Simulation summary

Crystal  Space group  System  Method  Remark  Result
MnGaGe  P4/nmm  vanadium replacing Mn, 1 out of 8  PET-OMat-S (machine-learned potential)  -  energy of substitution 0.04 eV
Fe3PtPdNi3  P4mm  Cu substituting for Pd, 1 in 4  HISS  doubtful: the run may have ended in a false, metastable or unconverged electronic or spin state  mean density of states in a window of roughly ±0.4 eV centred on E_F 0.256 states/eV per atom; spin polarisation in the vicinity of the Fermi level -42.57 %; total spin moment per cell 51.86 μ_B; highest spin moment of any atom 3.429 μ_B
BaCoSeSO8  Cm  -  PBEsol+DMFT  -  maximum dynamically screened moment of a d shell in the paramagnetic state 2.866 μ_B; largest instantaneous d-shell magnetic moment 2.892 μ_B
Ti2Ni2Cu2InAl  P-4m2  W replacing Ti (14-fold site), 1 out of 8  PBEsol  -  mean density of states in a window of roughly ±0.4 eV centred on E_F 0.440 states/eV per atom
ordered In0.25Ga0.75Se  -  neutral Ga vacancy (site 1 of 3) in a sheet, 32-atom simulation cell, with respect to the elemental phases  HSE06  doubtful: it includes the strain energy of another functional's geometry  E_f 2.52 eV
FrAsH  C2/m  (010) surface, 8.6 Å film  r2SCAN  -  ionization energy 2.48 eV
Ba3Cu2O5  -  (010) film, approximately 8 Å thick, indexed in the ordered unit cell, with Ca on the outermost Ba sites  PBEsol  -  ⟨d_NN⟩ 2.079 angstrom; out-of-plane distance between the outermost atoms 6.631 angstrom; minimum distance d_min from a substitution site to any atom in the rest of the slab 2.364 angstrom
TiMoCu  P4/nmm  neutral Ti-on-Cu antisite, periodic cell with 24 atoms  PBEsol  -  mean density of states in a window of roughly ±0.4 eV centred on E_F 0.782 states/eV per atom
Ba3HfZr2P6  C2/m  -  PET-OMat-S (machine-learned potential)  -  shear sound speed (polycrystalline) 2.872 km/s; Debye temperature Θ_D from the average sound velocity 324.7 K
Y7Pd2S2(010)  Imm2  film thickness 7.4 Å  r2SCAN+SOC  doubtful: it includes the strain energy of another functional's geometry  E_surf 1.44 J m⁻²
Pd8InSn2  Immm  -  HSE06  -  mean density of states in a window of roughly ±0.4 eV centred on E_F 0.249 states/eV per atom
PtPd9Bi2  P4/mmm  Zn substituting for Pd (site 2 of 4), 1 in 18  PET-OMat-S (machine-learned potential)  -  energy of substitution -0.26 eV
YSc2In3N6  Pmm2  Zn replacing In (site 1 of 3), 1 out of 6  HSE06  doubtful: it includes the strain energy of another functional's geometry  energy of substitution 1.60 eV
Ga2Al3PAs4  R3m  neutral As-on-P antisite, 70-atom simulation cell, with respect to the elemental phases  r2SCAN  -  E_f 0.08 eV
SrNiCu2Ga4  R-3m  -  r2SCAN  -  length of lattice vector a 4.117 angstrom; lattice parameter c 28.03 angstrom; mass density 6.688 g/cm³; ⟨d_NN⟩ 2.593 angstrom; minimum nearest-neighbour distance 2.499 angstrom
Ba3Al2GeSi  Imm2  -  LDA  -  mean density of states in a window of roughly ±0.2 eV centred on E_F 0.469 states/eV per atom
SrGaSiH(11-20)  P3m1  film thickness 4.2 Å  GW (G0W0@PBE)  -  theoretical energy band gap 1.73 eV
Ga4TeS3  P3m1  As substituting for Te, 1 in 4  r2SCAN+D3(BJ)  doubtful  energy of substitution 0.28 eV
MgCdZn4Te6  P3m1  Hg substituting for Zn (site 4 of 4), 1 in 12  r2SCAN  -  length of lattice vector a 4.426 angstrom; lattice parameter c 21.82 angstrom; ⟨d_NN⟩ (dopant site, 4-fold coordination) 2.834 angstrom; change in cell volume per atom 1.201 %
ScAg5  F-43m  -  r2SCAN  -  mean density of states in a window of roughly ±0.4 eV centred on E_F 0.539 states/eV per atom
Co3Pd(10-10)  P63/mmc  film thickness 8.9 Å  HSE06  doubtful: the result may owe much to the strain of another method's geometry  electron work function 4.23 eV
Ti6N  P-31m  neutral N vacancy, 28-atom cell  r2SCAN  -  avg. 1NN radial relaxation around the defect (+ outward, − inward) 0.022 angstrom; maximum atomic displacement in the host lattice 0.026 angstrom
La2PTe  R-3m  I replacing Te, 1 out of 7  r2SCAN+SOC  -  mean density of states in a window of roughly ±0.4 eV centred on E_F 0.423 states/eV per atom
Hf2PtAl2  P4/mbm  Zn replacing Al, 1 out of 16  optB88-vdW  -  mean density of states in a window of roughly ±0.4 eV centred on E_F 0.432 states/eV per atom